First-principles data

At the transition-state theory on r2SCAN+rVV10 level, the reaction [C5H9O2]* + Ru(tmm)(CO)3 → [C5H9O2]Ru(tmm)(CO)2* + CO (Ru(tmm)(CO)3 = tricarbonyl(trimethylenemethane)ruthenium) at a full inhibitor layer of pivalic acid (bound by tBuCOOH + OH* → C5H9O2* + H2O; 2.8 per nm²), less one molecule per cell, on amorphous SiO2 with 4.1 OH per nm² (1.45 nm² cell, gas at 10 Pa) (remark: not checked against measurements; an unconfirmed saddle; one patch of a glass that a learned potential made; the slab has a lower form; with estimated vibrations) shows a log10 of the net rate per site in s⁻¹, ignoring competing reactions (150 °C) of -14.5, a log10 of the net rate per site in s⁻¹, ignoring competing reactions (250 °C) of -11.9 and a log10 of the net rate per site in s⁻¹, ignoring competing reactions (350 °C) of -10.1.